Simulation summary

Task: estimate the DFT-LDA result for a Ga substitutional on Ta (GaTa) in ferroelectric lithium tantalate (25% Ga-doped).
Answer: net magnetic moment of the simulation cell (spin only) 2 Bohr magnetons and highest spin magnetic moment among all atomic sites 0.535 Bohr magnetons

Task: estimate the r2SCAN+SOC result for the (100) LaRh2P2 surface [I4/mmm, no. 139] (film thickness 4.1 Å).
Answer: average DOS within approximately ±0.2 eV of the Fermi level 0.931 states/eV per atom

Q: What does SOGGA11-X give for a C substitutional on N (CN) (next to 3 Al and 1 In) in In3Al4N7 [Imm2, no. 44] (on 1 of 14 sublattice sites)?
A: The net magnetic moment of the simulation cell (spin only) is 1 Bohr magnetons.

Task: estimate the HSE06 hybrid DFT result for Cs2AcYS4 [P2/m, no. 10].
Answer: computed maximum bandgap in the neighbourhood of the Fermi energy 3.289 eV and computed occupied-unoccupied gap 3.289 eV

Q: What does MACE-MPA-0 (machine-learned potential) give for BaCaSb [P4/nmm, no. 129]?
A: The heat of formation is -0.9 eV/atom.

Task: estimate the HSE06+D3(BJ) result for a free-standing 2D crystal of Ag2TeCl6 [R-3, no. 148] (layer count 1).
Answer: CBM effective mass 1.05 m0

Task: estimate the AM05 result for the (110) YScN2 surface [I41/amd, no. 141] (film thickness 13.3 Å).
Answer: computed smallest valence-to-conduction band gap at the same k-point 0.680 eV

Task: estimate the HSE06 hybrid DFT result for TiMo2TaS8 [P-6m2, no. 187] (remark: doubtful: the cells may be in different spin or electronic states, so their differences needn't come from the stated change).
Answer: average DOS within approximately ±0.4 eV of the Fermi level 0.218 states/eV per atom

Task: estimate the HSE06 hybrid DFT result for a neutral missing Yb atom (VYb) in Ba2YbReO6 [Fm-3m, no. 225] (40 atoms per supercell).
Answer: average DOS within approximately ±0.4 eV of the Fermi level 0.223 states/eV per atom

Q: What does PET-MAD-S 1.6 (machine-learned potential) give for SrInAlGe2 [P3m1, no. 156] (remark: without LO-TO splitting)?
A: The highest-frequency Γ mode without LO–TO splitting is 265 1/cm.

Q: What does DFT (PBEsol) give for a P substitutional on Se (PSe) (next to 2 Mg and 2 Zn) in Mg3Zn3S4Se2 [Cm, no. 8] (on 1 of 6 sublattice sites)?
A: The computed maximum bandgap in the neighbourhood of the Fermi energy is 1.514 eV and the computed occupied-unoccupied gap is 0.193 eV.

Q: What does DFT (PBEsol) give for Sc5Fe2Cu [Fmmm]?
A: The average DOS within approximately ±0.4 eV of the Fermi level is 1.116 states/eV per atom.

Task: estimate the PET-MAD-S 1.6 (machine-learned potential) result for PbCO2Cl [C2/m].
Answer: cell volume per atom 16 Å^3/atom

Task: estimate the r2SCAN meta-GGA result for the (0001) Hf6In2N surface [P-3m1, no. 164] (film thickness 20.4 Å).
Answer: work function φ 4.3 eV

Task: estimate the SOGGA result for Cu4MoSO10 [Cm, no. 8].
Answer: average DOS within approximately ±0.4 eV of the Fermi level 0.424 states/eV per atom

Task: estimate the PBEsol+DMFT result for NdCo2B2 [I4/mmm, no. 139] (remark: 4f levels left out).
Answer: computed E_g 0.0 eV

Task: estimate the r2SCAN meta-GGA result for the (110) surface of HfTe4 [P4/mcc] (18.4 Å film).
Answer: average DOS within approximately ±0.2 eV of the Fermi level 0.159 states/eV per atom

Task: estimate the vdW-DF-cx result for the (010) surface of SrLaCuTe3 [P21/m] (8.7 Å film).
Answer: computed E_g 1.3 eV

Task: estimate the DFT (PBEsol) result for the (001) TiV3 surface [Cmcm, no. 63] (film thickness 8.4 Å).
Answer: average DOS within approximately ±0.2 eV of the Fermi level 1.587 states/eV per atom

Q: What does r2SCAN meta-GGA give for Heusler NbCo2Al [Fm-3m]?
A: The total magnetic moment per atom is 0.5 Bohr magnetons per atom.
In the lab, NbCo2Al (Fm-3m) shows a saturation moment per atom of 0.338 μB (at 4.2 or 5 K).

Q: What does r2SCANh give for a S substitutional on O (S_O) (4-fold site) in SrNi2V2O8 [R-3, no. 148] (on 1 of 32 sublattice sites)?
A: The computed maximum bandgap in the neighbourhood of the Fermi energy is 3.479 eV, the computed occupied-unoccupied gap is 3.479 eV, the net magnetic moment of the simulation cell (spin only) is 0.000 Bohr magnetons and the highest spin magnetic moment among all atomic sites is 1.706 Bohr magnetons.

Task: estimate the r2SCAN meta-GGA result for the neutral N self-interstitial (N_i) in Zr4BN2 [P21/m, no. 11] (28 atoms per supercell).
Answer: average DOS within approximately ±0.4 eV of the Fermi level 0.355 states/eV per atom

Q: What does r2SCAN meta-GGA give for the (10-10) surface of AuIn [P63/mmc] (14.9 Å film)?
A: The surface energy σ is 0.7 J m-2.

Task: estimate the DFT (PBEsol) result for a Co substitutional on Fe (CoFe) (next to 4 Fe and 8 Ni) in Fe5Ni4 [I4/mmm, no. 139] (on 1 of 15 sublattice sites).
Answer: average DOS within approximately ±0.4 eV of the Fermi level 0.988 states/eV per atom, spin polarization near E_F -44.22 %, net magnetic moment of the simulation cell (spin only) 45.42 Bohr magnetons and highest spin magnetic moment among all atomic sites 2.640 Bohr magnetons